Simulation summary

Q: What does r2SCAN meta-GGA give for ordered Ta2.5Nb1.5N3 (space group #12)?
A: The longitudinal speed of sound in a polycrystal is 6.522 km/s, the transverse speed of sound in a polycrystal is 3.626 km/s and the elastic Debye temperature is 528.0 K.

Q: What does HSE06 hybrid DFT give for ordered In0.4Ga0.6Sb (space group #119)?
A: The calculated band gap is 0.42 eV.
As measured, In0.4Ga0.6Sb (alloy, F-43m) has a band gap of 0.4 eV (polycrystal, 300 K, electrical and optical).

Task: estimate the HISS result for Br replacing Cl in a sheet of TaGaOCl4 (1 in 16).
Answer: electron affinity 4.72 eV

Task: estimate the GGA-PBEsol result for Cu4Hg2Ge2Te7S (space group P1).
Answer: energy of mixing from Cu2HgGeS4 and Cu2HgGeTe4 in the Pmn21 structure 10.77 meV/atom

Task: estimate the GGA-PBEsol result for neutral O in an interstitial position in CoHfF6 (space group #148) (32-atom cell).
Answer: largest shift of a host atom 2.168 Å

Task: estimate the PET-OMat-S (machine-learned potential) result for InGa3Al2P3Sb2As (space group #1).
Answer: bulk modulus 57 GPa

Q: What does r2SCAN meta-GGA give for a neutral Zn vacancy (site 3 of 4) in Ta3MoZn8 (space group P3m1) (36-atom cell)?
A: The mean outward shift of the defect site's first shell of neighbours is -0.046 Å and the largest shift of a host atom is 0.233 Å.

Q: What does GGA-PBEsol give for a (1 0 0)-oriented ScNi2Ge2 surface (space group #139) (7.7 Å film)?
A: The density of states within about 0.2 eV of the Fermi level is 0.785 states/eV per atom.

Task: estimate the SCAN+rVV10 result for Pb3CdS2Se2 (space group R-3m) (remark: doubtful: it includes the strain energy of another functional's geometry).
Answer: formation energy -0.59 eV per atom

Q: What does optPBE-vdW give for a slab model of the (001) surface of Pt4NiCu4 (about 7 Å thick (on the ordered crystal's own axes))?
A: The density of states within about 0.2 eV of the Fermi level is 1.040 states/eV per atom.

Q: What does HISS+SOC give for InGa3AlSb5 (space group #8)?
A: The calculated smallest direct gap is 0.914 eV.

Q: What does HSE06 hybrid DFT give for ordered In0.25Al0.75As (space group #1) (remark: doubtful)?
A: The electron effective mass is 0.31 electron masses.

Task: estimate the r2SCAN meta-GGA result for neutral antisite Sc on the Sr sublattice (site 1 of 2) in Sr3ScTa2O9 (space group #164) (30-atom cell, from the pure elements).
Answer: formation energy 3.44 eV

Q: What does rVV10 give for S replacing Te in 1T-HfTe2 (space group #164) (1 in 18)?
A: The density of states within about 0.4 eV of the Fermi level is 0.258 states/eV per atom.

Q: What does PET-OMAD-S (machine-learned potential) give for W2AlInO8 (space group #47)?
A: The shear modulus (Hill average) is 78.03 GPa, the Young's modulus (Hill average) is 208.3 GPa, the highest zone-centre vibration of the computed cell is 776.9 cm⁻¹, the Poisson's ratio (Hill average) is 0.335, the longitudinal speed of sound in a polycrystal is 6.312 km/s and the transverse speed of sound in a polycrystal is 3.146 km/s.

Q: What does PBEsol+DMFT give for Ge substituting for Si (site 1 of 3) in Co2Ni3Si10 (space group I4/mmm) (10% Ge)?
A: The largest lasting moment of a d shell in the paramagnet is 0.040 μB and the largest instantaneous moment of a d shell is 1.288 μB.

Task: estimate the vdW-DF2 result for a (1 0 0)-oriented VCr7 surface (space group #139) (6.0 Å film).
Answer: density of states within about 0.2 eV of the Fermi level 1.276 states/eV per atom

Task: estimate the r2SCAN meta-GGA result for Zr7C2N5 (space group #2).
Answer: lattice constant a 3.269 Å, lattice constant b 5.665 Å and lattice constant c 9.804 Å

Q: What does r2SCAN meta-GGA give for Sn replacing Mg (next to 4 In and 8 Mg) in ordered Mg3In0.5Al0.5 (space group #123) (1 in 24)?
A: The substitution energy is 0.08 eV.

Task: estimate the HSE06 hybrid DFT result for a neutral Zn vacancy (site 1 of 3) in CdZn3S3Te (space group Cm) (32-atom cell).
Answer: calculated widest gap near the Fermi level 1.595 eV and calculated gap between filled and empty levels 0.000 eV

Q: What does N12 give for a neutral Mg vacancy in MgCd2HgTe4 (space group #156) (32-atom cell) (remark: doubtful)?
A: The net spin moment of the cell is 0.216 μB and the largest spin moment on one atom is 0.023 μB.

Q: What does PBEsol+DMFT give for D019 Fe3Ga?
A: The largest lasting moment of a d shell in the paramagnet is 1.664 μB and the largest instantaneous moment of a d shell is 2.286 μB.

Task: estimate the HSE06 hybrid DFT result for a (10-10)-oriented AlTiSiN surface (space group #186) (4.9 Å film) (remark: doubtful: this k-mesh is coarse for a metal).
Answer: electron affinity 3.67 eV

Q: What does r2SCAN meta-GGA give for AuZnGe (space group #216)?
A: The lattice constant a is 6.076 Å.